DFT results

At the hybrid DFT (HSE06) level, RbNaCdTe2 [I-4m2] shows a calculated smallest valence-to-conduction band separation at the same k-point of 1.85 eV. At the r²SCANh level, BiNaO2 [C2/c, monoclinic] shows a calculated band-gap energy of 2.1 eV. At the r²SCAN+rVV10 level, F4HgTl2 [I4/mmm, tetragonal] shows a calculated band-gap energy of 2.5 eV. According to DFT (r2SCAN), LiNaS3Sn [Cc, monoclinic] has a formation energy from the elements of -1.0 eV per atom.